WMoSe2Te2 (P-3m1, no. 164), Nb_W, 1-in-6 replacement | DFT-HSE06 | calculated largest eigenvalue gap in the neighborhood of the Fermi level: 0.575 eV | calculated HOMO-LUMO energy gap ΔEHL: 0.000 eV
stannite-type Cu2HgSnTe4, Sb_Cu, 1-in-10 replacement | r2SCAN+D3(BJ) | calculated HOMO-LUMO energy gap ΔEHL: 0.000 eV
BaSr3Pt8Ge2Sb6 (Fmm2, no. 42) | DFT-PBEsol | DOS within ~0.4 eV of EF: 0.480 states/eV per atom
Ba6IrO2 (C2/m, no. 12), (010) surface, film thickness 8.7 Å | DFT-PBEsol | DOS within ~0.2 eV of EF: 0.623 states/eV per atom
Ba2SnBiO6 (Fm-3m) | MACE-MPA-0 (machine-learned potential) | VRH shear modulus G: 66.50 GPa | Hill Young's modulus EH: 166.9 GPa | elastic stiffness constant C11: 222.9 GPa | elastic stiffness constant C12: 58.51 GPa | elastic stiffness constant C44: 57.68 GPa | Poisson's ratio (Voigt–Reuss–Hill average): 0.255
PtNi2Ge4 (R-3m, no. 166) | PET-OMat-S (machine-learned potential) | bulk elastic modulus: 124 GPa
Ruddlesden-Popper distrontium titanate, Se_O (next to 2 Ti), 1-in-20 replacement | DFT-HSE06 | energy of substitution: 6.06 eV
NiCu (C2/m), (001) surface, 4.2 Å film | DFT-PBEsol | DOS within ~0.2 eV of EF: 1.344 states/eV per atom | maximum atom-resolved spin moment: 0.370 Bohr magnetons